Computed values

PW6B95-D3(BJ)//ωB97X-D3(BJ) run on gas-phase reaction Mo(MeCp)(CO)2(NO) + Si(OH)4 → Mo(OSi(OH)3)(CO)2(NO) + MeCpH, second reactant: a molecular model of a silanol, in a model with no Si-H; surface modeled: silica; MeCpH: 1-methylcyclopentadiene (remark: not checked against measurements; the saddle lies below the separated products; another of the model's groups binds in the highest saddle, which may lie too low; part of the path wasn't followed, so the barrier may be higher) finished: activation enthalpy at 298 K (from separated reactants, singlet path) = 108.1 kJ/mol
LAK on r2SCAN geometries run on amorphous InGaZnO4, O atom (bonded to 4 In; 3.36 Å from the defect) at interstitial H (charge -1; as a hydroxyl; nearest metals Zn at 2.3 Å, In at 2.4 Å, Zn at 2.4 Å, Zn at 2.5 Å and Zn at 2.8 Å) (remark: such values missed their lab check; a learned potential made the glass; it may ionize in a larger cell; metals trap two of the electrons, and in HSE06 such forms are almost never as stable as charge +1; includes a lasting rearrangement of the glass) finished: quadrupole coupling C_Q of ¹⁷O = 2.08 MHz
optB88-vdW//rev-vdW-DF2 run on CH₃C(CH₂)OH/Ru(101̄1) (remark: the same calculation in rev-vdW-DF2 missed its lab check on binding energies) finished: harmonic free energy of adsorption at 10 Pa (200 °C) = -0.32 eV, harmonic free energy of adsorption at 10 Pa (300 °C) = -0.04 eV, harmonic free energy of adsorption at 10 Pa (400 °C) = 0.24 eV
rev-vdW-DF2 run on the reaction MoCp(NO)* → Mo(Cp)* + NO* on Mo(321) (remark: this method missed its lab check; a lower path, on which other bonds change too, may exist) finished: activation barrier from the adsorbed reactant = 0.81 eV
r2SCAN-D4/SMD//B3LYP-D4 with no outer waters and a literature proton hydration energy run on the aqueous equilibrium [HfCl3(OH)3]²⁻ + Cl⁻ + H⁺ ⇌ [HfCl4(OH)2]²⁻ + H2O (remark: not checked against measurements, and ωB97M-V/SMD's mean absolute error on binding constants is 8.1 log units) finished: log10 of the equilibrium constant at 25 °C = 9.9
r2SCAN-D4//ωB97X-D3(BJ) run on gas-phase dissociative ionization e⁻ + MoCpH → MoH + Cp⁺ + 2 e⁻ (remark: not checked against measurements; a ground state's spin is unsure) finished: thermochemical threshold energy at 0 K = 10.97 eV
CCSD(T)//PBE0-D3(BJ) run on the gas-phase reaction Si(vinyl)(OMe)3 → Si(OMe)3 + vinyl (remark: not checked against measurements) finished: bond dissociation enthalpy at 298 K = 438.4 kJ/mol
rev-vdW-DF2 run on Al(N(CH3)2)Cp adsorbed on Al/Co-terminated CoAl(110) (remark: this method missed its lab check) finished: formation energy (against Al(s), CH4(g), NH3(g) and H2(g)) = 4.58 eV
PBEsol ΔSCF on r2SCAN geometries run on beta-Si3N4 in P63/m, B on Si's site next to interstitial O, charge -1, atom: N with 1 O at 1.52 Å, 1 B at 1.65 Å and 2 Si at 1.79 to 1.87 Å, 1.5 Å from the defect (remark: such values missed their lab check) finished: core-level N 1s binding-energy shift (relative to the same site in the perfect crystal) = 1.43 eV, core-level N 1s binding-energy shift (relative to the mean over N's sites in the perfect crystal) = 1.53 eV
LC-ωPBE-D3(BJ)/SMD//B3LYP-D4 run on cleavage of the Si–O bond in Si(CH₃)₃-OSi(OH)₃ (a model cluster for a silylated oxide or low-k dielectric) by aqueous H₂F₃⁻, 3 more waters included explicitly, 1 mol dm⁻³ etchant, proceeds directly with no adduct (remark: this method missed its lab check; the change with temperature is unreliable) finished: log10 of the Eyring rate per bond in s⁻¹ (80 °C, 1 mol/L of etchant) = -1.7
r2SCAN meta-GGA run on O vacancy with added H near the amorphous Al₂O₃/amorphous In₃GaZn₂O₈ interface, distance from interface 1 into the amorphous In₃GaZn₂O₈: 2.6 Å (remark: one site in one model; the defect moves or rebonds away from this site; a lower structure may be missing; the passivant doesn't stay bonded at the defect; not checked against measurements) finished: binding energy (positive if bound) relative to a free H atom (charge +2 before and after) = 2.57 eV
ωB97M-V//ωB97X-D3(BJ) run on loss of Cl⁺ from gas-phase CoCl₂(PH₃)⁺ leaving neutral CoCl(PH₃) (remark: not checked against measurements; a ground state's spin is unsure) finished: dissociation energy at 0 K = 7.06 eV
harmonic transition-state theory on rev-vdW-DF2 run on formation of CO₂* and an adsorbed hydrogen atom from COOH* on silicon-terminated C49-type TiSi₂(021) (Miller indices for a < c < b) (remark: this method missed its lab check on barriers) finished: log10 of the forward rate constant in s⁻¹ (200 °C) = 6.8, log10 of the forward rate constant in s⁻¹ (300 °C) = 7.8, log10 of the forward rate constant in s⁻¹ (400 °C) = 8.5, log10 of the backward rate constant in s⁻¹ (300 °C, per site at unit coverages) = 5.3
r2SCAN+rVV10 run on iron cluster (n = 3) on a bare monoclinic-phase HfO₂(1̄11) substrate, lowest-energy structure found, unreacted with the surface (remark: this method missed its lab check) finished: energy per atom relative to the bulk metal = 2.02 eV, binding energy per atom against free atoms (positive if bound) = 2.86 eV
r2SCAN+rVV10 run on amorphous Al₂O₃ surface with an OH density of 7.2 nm⁻², reaction O-H* + MoCl5 → O-MoCl4* + HCl at a full inhibitor layer of butanoic acid (bound by nPrCOOH + OH* → C4H7O2* + H2O; 4.5 per nm²), less one molecule per cell,, cell footprint 1.11 nm² (remark: not checked against measurements; an unconfirmed saddle; one patch of a glass that a learned potential made; the reference layer relaxed to a lower form; the slab has a lower form) finished: transition-state energy (relative to the separated reactants) = 0.47 eV, activation barrier (from the adsorbed state) = 1.92 eV, shift of the transition-state energy by the inhibitor (inhibited less uninhibited surface, each at its best site) = 1.78 eV
PBEsol ΔSCF on r2SCAN geometries run on ordered Hf₀.₅Zr₀.₅O₂ in Pc, #7, interstitial H atom paired with an O self-interstitial, polar orthorhombic phase, Hf and Zr in alternate (001) planes, charge -1, on the O site with 2 Hf at 2.04 to 2.14 Å and 1 Zr at 2.17 Å, atom: O with 2 Hf at 2.05 to 2.07 Å, 1 Zr at 2.18 Å and 5 O at 2.35 to 2.65 Å, part of the defect (remark: such values missed their lab check) finished: core-level O 1s binding-energy shift (relative to the mean over O's sites in the perfect crystal) = -0.86 eV
RPBE on rescaled rev-vdW-DF2 geometries run on oxygen outdiffusion at the iridium (111) surface, 1.7 at./nm² of O, subsurface-to-surface migration between the most stable sites, starting depth up to 2.15 Å finished: overall barrier (without zero-point energy) = 0.02 eV
r2SCAN on HSE06 geometries run on beta-Ga2O3 in C2/m, Mn on Ga's site, charge +1, spin 3/2, on the Ga site with 6 O at a mean 2.00 Å, about Cs symmetry, nucleus: Ga with 6 O at 1.92 to 2.13 Å, 3.1 Å from the atom with the most spin, mean of 2 alike (remark: the isotropic part lacks core polarization; in a test radical the isotropic part was over 25% off the all-electron value) finished: isotropic ⁶⁹Ga hyperfine coupling a = 12.7 MHz, axial ⁶⁹Ga hyperfine coupling b (A∥ = a + 2b) = 1.00 MHz
r2SCAN meta-GGA run on amorphous In-Zn mixed oxide with a molar In-to-Zn ratio of 1:1, 10 O atoms (those within 4 Å of the defect) at interstitial H (charge -1; as H on metal; nearest metals Zn at 1.6 Å, In at 2.1 Å, In at 2.3 Å, Zn at 2.6 Å and Zn at 3.1 Å) (remark: not checked against measurements; a learned potential made the glass; usually not the lowest form at this charge; includes a lasting rearrangement of the glass; without the cell's charged background, about 0.2 eV higher per unit of positive charge) finished: mean initial-state O 1s binding-energy shift (relative to the same atoms without the defect) = 0.01 eV
r2SCAN+rVV10 run on h-BN, interstitial P atom (remark: the spin is unsure; a lower state may be missing) finished: local moment on the P atom (charge +2, in its PAW sphere) = 0.39 μB, local moment on the P atom (charge +1, in its PAW sphere) = 0.72 μB, local moment on the P atom (charge 0, in its PAW sphere) = 0.34 μB, local moment on the P atom (charge -2, in its PAW sphere) = 0.18 μB
transition-state theory on HSE06//r2SCAN+rVV10 with r2SCAN+rVV10's prefactor run on isolated Al_ad on Cl:Si(100)-(2×1) (one Si–Cl bond per dimer atom) (remark: the same calculation in r2SCAN+rVV10 missed its lab check on barriers; a lower site between the capping atoms may have been missed; may depend on the cell and k-mesh) finished: rate per path of hopping in the easiest direction (25 °C) = 2.6e+07 s⁻¹, rate per path of hopping in the easiest direction (100 °C) = 2.2e+08 s⁻¹, rate per path of hopping in the easiest direction (250 °C) = 2.6e+09 s⁻¹, rate per path of hopping in the easiest direction (400 °C) = 9.9e+09 s⁻¹
r2SCAN on r2SCAN+rVV10 geometries run on the 180° domain wall on (11-20) in wurtzite Zn0.750Mg0.250O, the armchair inversion boundary, one random arrangement of 240 sites (remark: not checked against measurements) finished: wall energy = 181 mJ/m², mean barrier for the wall to move one step, held flat = 118 mJ/m²
r2SCAN+rVV10 run on bare (2×1) surface of three epitaxial Ge layers on Si(001), reaction SiHCl3(g) → SiHCl2* + Cl* (dissociative adsorption; the two halves go to the two atoms of one dimer) at whichever two nearby dimer atoms give the lowest path (bare Ge and bare Ge), cell cross-section 2.36 nm² parallel to the surface finished: Si-Ge distance at the transition state (a bond that the reaction forms) = 2.64 Å, Cl-Ge distance at the transition state (a bond that the reaction forms) = 2.48 Å, Si-Cl distance at the transition state (a bond that the reaction breaks) = 2.24 Å, lower bound on the transition state's imaginary frequency = 31 cm-1
r2SCAN meta-GGA run on tetragonal PbTiO3 in P4mm, interstitial Al finished: Bader charge of the Al atom (defect charge +3) = 2.53 e
DD-PBE0 on HSE06 geometries run on diamond-cubic Ge in Fd-3m, vacancy of Ge next to a vacancy of Ge, at the measured lattice, charge -2, spin 1, about C2h symmetry, nucleus: Ge with 4 Ge at 2.45 to 2.49 Å, 2.49 Å from the atom with the most spin, mean of 4 alike (remark: the ground state is unsure; probably depends on the cell's size; the isotropic part lacks core polarization) finished: isotropic ⁷³Ge hyperfine coupling a = -3.96 MHz, axial ⁷³Ge hyperfine coupling b (A∥ = a + 2b) = -0.48 MHz
PBEsol ΔSCF on HSE06 geometries run on amorphous HfO₂ on an amorphous InGa₃Zn₂O₈ substrate, Ga atom (bonded to 5 O at 1.82 to 2.03 Å; 4.1 Å from the defect's centre; 2.2 Å into the amorphous InGa3Zn2O8 from the interface) at C on O's site with added H (charge +4; spin moment 1 μB; 1.0 Å into the amorphous InGa3Zn2O8 from the interface) in a stack (remark: atoms' shifts narrowly missed their lab check; one small model of the interface; the mean of any spin-split line; includes a wider rearrangement of the stack; atoms move off their sites; a lower structure may be missing) finished: core-level Ga 2p binding-energy shift (relative to the same atom without the defect) = 0.41 eV
PBE0-D3(BJ)/SMD//B3LYP-D4 run on aq. H₂O₂ oxidation of GeH(GeH₃)(SiH₃)-SiH₃ (Ge-Si bond, SiGe cluster model), explicit solvation by 3 extra waters, 1 molar etchant, oxidation in more than one elementary step (remark: this method missed its lab check; ωB97M-V's barriers for Ge and SiGe are far above those from measured etch rates) finished: Gibbs energy barrier at 25 °C (largest rise from the reactants or any minimum reached first) = 124.6 kJ/mol, log10 of the Eyring rate per bond in s⁻¹ (25 °C, 1 mol/L of etchant) = -9.0
PBEsol ΔSCF on r2SCAN+rVV10 geometries run on hydroxylated wurtzite ZnO(0001) with a bridging OH density of 5.6 × 10¹⁴ cm⁻², C atom (bonded to 2 H, O and C) of intact adsorbed EtOH, adsorption density 0.92 nm⁻² (remark: not checked against measurements; the slab has an unscreened polarization field; at best metastable, as a reacted form is lower; a bond of the surface opens) finished: core-level C 1s binding-energy shift (relative to C bonded to 2 H, O and C in gaseous EtOH) = -2.34 eV
LAK on r2SCAN geometries run on amorphous In-Ga mixed oxide with a molar In-to-Ga ratio of 1:2, O atom (bonded to 2 In and 2 Ga at 1.98 to 2.34 Å), pristine structure from quench run 2 (remark: such values missed their lab check; a learned potential made the glass) finished: quadrupole coupling C_Q of ¹⁷O = -3.20 MHz
CCSD(T)//PBE0-D3(BJ) run on gas-phase reaction HfH4 + H2S → HfH3(SH) + H2 (remark: not checked against measurements; the reactants first form a complex; the barrier from the reactants' complex may be much higher) finished: activation enthalpy at 298 K (one step, from separated reactants) = -23.6 kJ/mol
PBEsol ΔSCF on r2SCAN+rVV10 geometries run on adsorbate-free Cu (111) facet, Cl atom (bonded to 3 Cu of the surface) of reacted SiCl2 (split into ClSi (on Cu) and Cl (on Cu)), adsorption density 1.14 nm⁻² (remark: its lab check passed, but had no case like this; other products may be lower) finished: core-level Cl 2p3/2 binding energy (from the Fermi level, calibrated to one measured line) = 198.41 eV
transition-state theory on ωB97M(2)//PBE0-D3(BJ) with Lindemann falloff run on gas-phase reaction Al(CH3CH(CH2)CH3)2Cp → Al(CH3CH(CH2)CH3)(CH3)Cp + CH3CHCH2 (remark: the same calculation in ωB97M-V missed its lab check on main-group rates; a bond opens before this saddle, over an unknown barrier) finished: log10 of an upper bound on the rate constant in s⁻¹ (300 °C, in 100 Pa of N2) = -4.4